First-principles data

PET-OMat-S+D3(BJ) (machine-learned potential) run on Cd2ZnS3 (C2), under biaxial strain of -1% in the (001) plane finished: energy relative to the unstrained cell = 1.146 meV/atom, mean in-plane stress, positive in tension = -0.792 GPa
PBE+D3(BJ) run on MoWS4 (P-6m2), under biaxial strain of +0.5% in the (0001) plane finished: energy relative to the unstrained cell = 0.788 meV/atom, mean in-plane stress, positive in tension = 1.437 GPa
r2SCAN run on InGaS3 (C2/m), +1% biaxial strain in the (001) plane finished: energy relative to the unstrained cell = 1.701 meV/atom, mean in-plane stress, positive in tension = 1.316 GPa
PW91 run on Ga3PAs2 (Imm2), under uniaxial strain of -2.25% in the [001] direction finished: energy relative to the unstrained cell = 2.854 meV/atom, uniaxial stress, positive in tension = -1.723 GPa